SrSc2Pt3 (space group P4/mmm), (001) surface by RPBE => RPBE adsorption energy of H -0.19 eV
(110) zincblende MgTe surface by RPBE => RPBE adsorption energy of H 1.74 eV
SmNi2Sn2 (space group P4/nmm, No. 129) by RPBE (remark: −0.64 eV and −0.40 eV on other faces) => RPBE adsorption energy of H -0.73 eV
Pt2InSb (space group P-6m2), (10-10) surface by RPBE => RPBE adsorption energy of H -0.27 eV, RPBE Ead(OH) 0.23 eV, ΔE(*H) − ΔE(*OH) (GGA-RPBE) -0.50 eV
(111) GdCd2Sn surface (space group P4/mmm, No. 123), slab: large by RPBE => RPBE adsorption energy of H -0.17 eV, RPBE adsorption energy of Cl -1.81 eV, RPBE adsorption energy of H relative to that of Cl 1.63 eV
(112) D022 TiAl3 surface (space group I4/mmm, No. 139) by RPBE => RPBE adsorption energy of H -0.39 eV, RPBE Ead(OH) -0.99 eV, ΔE(*H) − ΔE(*OH) (GGA-RPBE) 0.60 eV
(111) Nb3Co3C surface (space group Fd-3m, No. 227) by RPBE => RPBE adsorption energy of H -0.81 eV
(010) Gd2Ni2In surface (space group Cmmm, No. 65) by RPBE => RPBE adsorption energy of H -0.59 eV, RPBE Ead(CH3) 0.57 eV, ΔE(*H) − ΔE(*CH3) (GGA-RPBE) -1.16 eV